Computed values

rhombohedral BiSnSbS4 (R3m, No. 160) / DFT-LDA (remark: doubtful: it relaxed to a cell whose proportions differ from the given one's by over 8%) / energy of formation -0.2 eV/atom
spinel cobalt ferrite / r2SCAN meta-GGA / net moment 1.0 μB/atom; vs experiment: saturation moment per atom = 0.514 μB (inverse spinel)
trigonal ZnMnOTe (P3m1, No. 156), (0001) in-plane biaxial strain of -1% / DFT (PBE) / lattice constant a 3.872 Å / lattice constant c 6.300 Å / density 5.357 g/cm³ / mean distance to the nearest neighbour 2.188 Å / shortest distance from Te to its first shell of neighbours 2.566 Å / longest distance from Te to its first shell of neighbours 2.802 Å
Sr4As2O (I4/mmm) / DFT (PBEsol) / lowest optical phonon at the zone centre (negative if imaginary) 27.81 cm⁻¹
orthorhombic NbTaS5 (Amm2, No. 38) / r2SCAN meta-GGA (remark: doubtful: it includes the strain energy of another functional's geometry) / energy of formation -0.7 eV/atom
Zr (Fm-3m) / r2SCAN meta-GGA / density 6.494 g/cm³ / mean distance to the nearest neighbour 3.207 Å / lattice constant a 4.536 Å / shortest distance from Zr to another atom 3.207 Å; vs experiment: Zr (P63/mmc): density = 6.44 g/cm³ (298 K)
Ag2AuBi (F-43m) / r2SCAN meta-GGA / volume 21 Å³/atom
tetragonal ditungsten nitride (I41/amd, No. 141) / DFT (PBE) / density of states within about 0.2 eV of the Fermi level 0.584 states/eV per atom